{"formula": "a regular Si-Si bond near the interface of SiO2 on Si(001) (model 2)", "case": "1.9 Å into the Si from interface 1, total charge 0, reaction: Si-Si + HF → Si-F + H-Si", "xc": "DFT-r2SCAN", "remark": "one path at one site in one model; an end point may not be fully relaxed; the reactants have a lower arrangement; not checked against measurements", "energy change from the isolated neutral site and gaseous HF to the initial state [eV]": -0.11}
{"formula": "regular Si-Si bond near the SiO2/Si0.75Ge0.25(001) interface with Si0.75Ge0.25 strained to Si", "case": "1.5 Å into the Si0.75Ge0.25 from interface 1, total charge 0, reaction: Si-Si + HF → Si-F + H-Si", "xc": "DFT-r2SCAN", "remark": "one path at one site in one model; not checked against measurements", "energy change from the isolated neutral site and gaseous HF to the initial state [eV]": 1.35, "energy at the top of the minimum-energy path relative to the unreacted neutral site and isolated HF [eV]": 1.46, "FS energy referenced to the separated reactants, neutral site and gas-phase HF [eV]": -0.35}